First-principles data

CH₃CH(CH₃)N adsorbed on the Si-terminated NiSi₂(111) surface
functional: rev-vdW-DF2
remark: this method missed its lab check
formation energy E_f with respect to gaseous CH₄, NH₃ and H₂: 2.25 eV

monatomic hydrogen adsorbed on the (110) facet of NiAl terminated by both Al and Ni after uptake of 3.2 iodine adatoms per square nanometer, 0.94 nm² cell
functional: RPBE//rev-vdW-DF2
remark: the same calculation in rev-vdW-DF2 missed its lab check on clean surfaces
E_form (ref. H₂(g)): -0.19 eV
E_ads − E_ads(clean surface), positive if weaker: -0.01 eV

CCN/Ir(111)
functional: RPBE//rev-vdW-DF2
remark: the same calculation in rev-vdW-DF2 missed its lab check
formation energy E_f with respect to gaseous CH₄, NH₃ and H₂: 4.20 eV

CNC(CH3)NC adsorbed on Co/Si-terminated CoSi(100)
functional: RPBE//rev-vdW-DF2
remark: the same calculation in rev-vdW-DF2 missed its lab check
formation energy E_f with respect to gaseous CH₄, NH₃ and H₂: 7.56 eV

substitutional nitrogen impurity (N_O) in amorphous In-Ga-Zn-O of composition In:Ga:Zn = 2:1:3, at an O site originally bonded to In at 2.19 Å, In at 2.22 Å, In at 2.23 Å, In at 2.25 Å, Fermi level at the conduction band minimum, against ½N2 and ½O2
functional: HISS
remark: a learned potential made the glass; not checked against measurements, and a related check on crystals missed; one site in one model
formation energy of the defect in the +1 charge state: 6.20 eV
formation energy of the defect in the -1 charge state: 3.88 eV

cyclo[CCH(O)CH₂CHCHCH] surface species on ruthenium (101̄1)
functional: RPBE//rev-vdW-DF2
remark: the same calculation in rev-vdW-DF2 missed its lab check
formation energy E_f with respect to gaseous H₂O, CH₄ and H₂: 7.46 eV

CH3NH adsorbed on Si-terminated TiSi(210) (axes b < c < a)
functional: optB88-vdW//rev-vdW-DF2
remark: the same calculation in rev-vdW-DF2 missed its lab check
formation energy E_f with respect to gaseous CH₄, NH₃ and H₂: 0.09 eV

Mo₂N(001) slab (β phase, Mo/N termination) with MoO₂(HCl)(NH₂) adsorbed
functional: RPBE//rev-vdW-DF2
remark: the same calculation in rev-vdW-DF2 missed its lab check; a bond is so stretched that an adsorbate may be little more than its pieces; some starts fell apart, so it may be short-lived
E_f [Mo(s)/HCl(g)/NH₃(g)/H₂O(g)/H₂(g) references]: -1.92 eV

V_Si near the interface of Si₀.₇₅Ge₀.₂₅ grown pseudomorphically on Si(001), 2.0 Å into the Si from interface 1, at a site bonded to 4 Si, Fermi level at the VBM of Si0.75Ge0.25, against Si
functional: r²SCAN
remark: one site in one model; not checked against measurements
formation energy, charge state -2: 4.55 eV

F dopant at the O site of amorphous In-Ga-O with cation ratio In:Ga = 3:1, at an O site originally bonded to Ga at 1.95 Å, In at 2.14 Å, In at 2.26 Å, In at 2.45 Å, Fermi level at the conduction band minimum, against ½F2 and ½O2
functional: r²SCAN
remark: a learned potential made the glass; not checked against measurements; one site in one model
formation energy of the defect in the +1 charge state: -1.31 eV

atomic hydrogen adsorbed on rhodium (211) with hydrogen preadsorbed at 15.0 atoms/nm², 1.07 nm² cell
functional: rev-vdW-DF2
remark: this method missed its lab check on clean surfaces
E_form (ref. H₂(g)): -0.37 eV
E_ads − E_ads(clean surface), positive if weaker: 0.19 eV

N_O in a-InGaZnO₄ (cooling rate 270 K/ps), at an O site originally bonded to Ga at 1.88 Å, In at 2.08 Å, Zn at 2.28 Å, In at 2.36 Å, Fermi level at the conduction band minimum, against ½N2 and ½O2
functional: HSE06
remark: a learned potential made the glass; not checked against measurements, and a related check on crystals missed; one site in one model; includes a lasting rearrangement of the glass
formation energy of the defect in the +1 charge state: 5.93 eV

a-In-Ga-Zn-O (In:Ga:Zn = 3:1:1) containing an O_i defect, at a site where it rests at charge 0 as a peroxide ion, with O bonded to Ga at 2.08 Å, In at 2.11 Å, and O bonded to In at 2.18 Å, In at 2.24 Å, In at 2.43 Å, Fermi level at the conduction band minimum, against ½O2
functional: r²SCAN
remark: a learned potential made the glass; not checked against measurements, and a related check on crystals missed; a single hole may be bound too weakly; one site in one model; a lower form of another sort isn't counted
formation energy of the defect in the -1 charge state: 0.21 eV

V_O defect in the interface region of a-Al₂O₃ on a-In₃GaZn₂O₈, 1.4 Å into the amorphous Al2O3 from interface 2, at a site bonded to 3 Al, Fermi level at the VBM of amorphous In3GaZn2O8, against O2 molecules
functional: HSE06
remark: one site in one model; includes a wider rearrangement of the stack; not checked against measurements
formation energy, charge state 0: 5.98 eV

Hf(HI)NI₂ adsorbate on the Hf/N-terminated HfN(100) facet
functional: optB88-vdW//rev-vdW-DF2
remark: the same calculation in rev-vdW-DF2 missed its lab check
formation energy taking Hf(s), HI(g), NH₃(g) and H₂(g) as the reference states: -6.47 eV

Cl_i in a-Ga-Zn-O (Ga:Zn = 1:5), at a site where it rests at charge -1 as a chloride ion, with Cl bonded to Zn at 2.25 Å, Zn at 2.62 Å, Fermi level at the conduction band minimum, against ½Cl2
functional: HSE06
remark: a learned potential made the glass; not checked against measurements; one site in one model
formation energy of the defect in the -1 charge state: -1.51 eV

MoO(PhEt) adsorbed on Mo(111), PhEt: ethylbenzene
functional: rev-vdW-DF2
remark: this method missed its lab check
formation energy taking Mo(s), CH₄(g), H₂O(g) and H₂(g) as the reference states: 3.82 eV

cyclo-C(CCH)CHCHCHCH adsorbed on the Al/Co-terminated CoAl(110) surface
functional: RPBE//rev-vdW-DF2
remark: the same calculation in rev-vdW-DF2 missed its lab check
ΔEf [CH₄(g)/H₂(g) reference]: 9.38 eV

Ti(HCl)Cp(NH)Cl adsorbed on N/Ti-terminated TiN(100)
functional: rev-vdW-DF2
remark: this method missed its lab check; some starts fell apart, so it may be short-lived
E_f [Ti(s)/CH₄(g)/HCl(g)/NH₃(g)/H₂(g) references]: 3.55 eV

CH₃CH(CH₂)NCHCNC(CH₂)CH₂ on Ni-terminated delta-Ni₂Si(100) (axes b < a < c)
functional: RPBE//rev-vdW-DF2
remark: the same calculation in rev-vdW-DF2 missed its lab check
formation energy E_f with respect to gaseous CH₄, NH₃ and H₂: 11.90 eV

Ti(CH3CH(CH3)O)3(CH3C(CH3)O) adsorbed on Si/Ti-terminated C54-TiSi2(131) (axes a < b < c)
functional: r2SCAN+rVV10//rev-vdW-DF2
remark: the same calculation in rev-vdW-DF2 missed its lab check
formation energy taking Ti(s), CH₄(g), H₂O(g) and H₂(g) as the reference states: 1.57 eV

an O vacancy holding one H in amorphous In-Ga-Zn oxide (In:Ga:Zn = 2:1:1), mean over sites, Fermi level at the conduction band minimum, against ½O2 and ½H2
functional: DD-PBE0
remark: a learned potential made the glass; not checked against measurements; some of its traps are shallow in r2SCAN, and may ionise in a larger cell
formation energy of the defect in the -1 charge state: 4.48 eV

an O vacancy near the interface of amorphous Al2O3 on amorphous InGa3Zn2O8, 4.0 Å into the amorphous InGa3Zn2O8 from interface 1, at a site bonded to 2 Ga + 1 In, Fermi level at the VBM of amorphous InGa3Zn2O8, against O2 molecules
functional: HISS
remark: one site in one model; not checked against measurements
formation energy, charge state +1: 1.49 eV
formation energy, charge state 0: 4.17 eV

Ru(acac)2(CO) adsorbed on Al-terminated RuAl(100), acac: acetylacetonate
functional: RPBE//rev-vdW-DF2
remark: the same calculation in rev-vdW-DF2 missed its lab check; some starts fell apart, so it may be short-lived
formation energy taking Ru(s), CH₄(g), H₂O(g) and H₂(g) as the reference states: 11.56 eV

CH3N(CH3)CH2CH2NCH3 adsorbed on Si-terminated CoSi2(111)
functional: rev-vdW-DF2
remark: this method missed its lab check
formation energy E_f with respect to gaseous CH₄, NH₃ and H₂: 3.39 eV

Cl dopant at the O site of amorphous In-Ga-O with cation ratio In:Ga = 1:5, at an O site originally bonded to Ga at 1.89 Å, Ga at 1.93 Å, Ga at 2.06 Å, Ga at 2.28 Å, Fermi level at the conduction band minimum, against ½Cl2 and ½O2
functional: DD-PBE0
remark: a learned potential made the glass; not checked against measurements; one site in one model; includes a lasting rearrangement of the glass
formation energy of the defect in the -1 charge state: 2.85 eV

a-In-Ga-Zn-O (In:Ga:Zn = 1:1:4) containing an H_i defect, mean over sites, Fermi level at the conduction band minimum, against ½H2
functional: DD-PBE0
remark: a learned potential made the glass; not checked against measurements
formation energy of the defect in the +1 charge state: -0.26 eV
q = -1 formation energy (hydride-only data for q = -1): 0.57 eV

atomic hydrogen on the nickel/silicon-terminated (111) face of NiSi precovered with silicon at 13.0 atoms/nm², 1.54 nm² cell
functional: r2SCAN+rVV10//rev-vdW-DF2
remark: the same calculation in rev-vdW-DF2 missed its lab check on clean surfaces; the search may have missed a lower arrangement of the layer
E_form (ref. H₂(g)): -0.69 eV

Si vacancy near the interface of SiO2 on 4H-SiC(11-20), 6.8 Å into the 4H-SiC from interface 2, at a site bonded to 4 C, Fermi level at the VBM of 4H-SiC, against Si
functional: HSE06
remark: one site in one model; the defect moves or rebonds away from this site; not checked against measurements
formation energy, charge state +2: 4.03 eV
formation energy, charge state +1: 5.36 eV
formation energy, charge state 0: 7.38 eV

atomic N adsorbed on Mo/Si-terminated tetragonal MoSi2(110)
functional: RPBE//rev-vdW-DF2
remark: the same calculation in rev-vdW-DF2 missed its lab check
ΔEf [NH₃(g)/H₂(g) reference]: -0.08 eV

Cl on O's site in amorphous In-Ga-Zn oxide (In:Ga:Zn = 2:2:1), at an O site originally bonded to Ga at 1.86 Å, In at 2.09 Å, In at 2.23 Å, Fermi level at the conduction band minimum, against ½Cl2 and ½O2
functional: HSE06 (relaxed in HSE06)
remark: a learned potential made the glass; not checked against measurements; one site in one model; the ion has left its site, so it's more like an interstitial near a neutral vacancy
formation energy of the defect in the -1 charge state: 2.05 eV

AlH on the Al-terminated (001) surface of θ-phase CuAl₂
functional: rev-vdW-DF2
remark: this method missed its lab check
reaction energy for formation from Al(s) and H₂(g): -0.06 eV